Calculated properties

## Tl8TiO6 (R-3), (10-10) surface
r2SCAN+rVV10 results
remark: perhaps lowered by a distortion
surface energy: 0.34 J/m²

## AlP (P-3m1)
G0W0@r2SCAN results
computed band gap by G0W0: 1.81 eV
lab value: AlP (F-43m): band gap 2.5 eV (0 K)